Crystal & Symmetry & Method & States at the Fermi level per eV per atom of its element (Pd 4d) & States at the Fermi level per eV per atom of its element (Pt 5d) & States at the Fermi level per eV per atom of its element (F 2p) \\
\hline
PdPtF₅ & C2/c, no. 15 & DFT (r2SCAN) & 0.26 & 0.30 & 0.045 \\